DFT results

compound, space group, case, theory, result
GeSiCSn, Cc, at 2.5 GPa, r²SCAN, lowest ω_opt(Γ) (< 0 if imaginary) 101.7 cm^-1
Y6MoO12, R-3, +3% shear strain between [11-20] and [1-100], r²SCAN, lowest ω_opt(Γ) (< 0 if imaginary) 107.8 cm^-1; average high-frequency dielectric constant 4.458; long-wavelength index of refraction (isotropic average) 2.111
InAl2N3, I-4m2, at 5 GPa, r²SCAN, "lowest ω_opt(Γ) (< 0 if imaginary) 160.4 cm^-1; isotropic average of the lattice thermal conductivity tensor at 300 K 109.4 W/(m·K); in-plane (⊥ c) lattice thermal conductivity at 300 K 135.1 W/(m·K); mean phonon thermal conductivity κ_ph at 300 K, excluding phonon-isotope scattering 110.3 W/(m·K)"
Ag2Ni3Zn, P4/mmm, -, r²SCAN, lowest ω_opt(Γ) (< 0 if imaginary) 89.50 cm^-1
GaAl3As4, P-43m, +1.5% biaxial strain in the (001) plane, r²SCAN, "lowest ω_opt(Γ) (< 0 if imaginary) 86.18 cm^-1; isotropic average of the lattice thermal conductivity tensor at 300 K 45.48 W/(m·K); in-plane (⊥ c) lattice thermal conductivity at 300 K 45.45 W/(m·K); phonon thermal conductivity along the c-axis at 300 K 45.53 W/(m·K); mean phonon thermal conductivity κ_ph at 300 K, excluding phonon-isotope scattering 46.26 W/(m·K)"
Ta6NiPt3, Amm2, "+1.5% biaxial strain in the (100) plane, other dimensions held", r²SCAN, lowest ω_opt(Γ) (< 0 if imaginary) 25.09 cm^-1
Ta2Nb2CN, P3m1, "+2% biaxial strain in the (11-20) plane, other dimensions held", PET-OMat-S (machine-learned potential), lowest ω_opt(Γ) (< 0 if imaginary) 46.16 cm^-1
Mg5Y, Cmmm, +3.6% shear strain between [001] and [100], r²SCAN, lowest ω_opt(Γ) (< 0 if imaginary) 137.5 cm^-1
stannite copper zinc tin sulfide, -, +1.5% uniaxial strain along [100], r²SCAN, lowest ω_opt(Γ) (< 0 if imaginary) 74.21 cm^-1
Cs2KCuF6, Fm-3m, -, LDA, lowest ω_opt(Γ) (< 0 if imaginary) 76.25 cm^-1
LiY2O3H, Immm, -, PBEsol, lowest ω_opt(Γ) (< 0 if imaginary) 118.7 cm^-1
Pt7Ni2, P-31m, +2.4% biaxial strain in the (11-20) plane, MEAM (force field), lowest ω_opt(Γ) (< 0 if imaginary) 66.16 cm^-1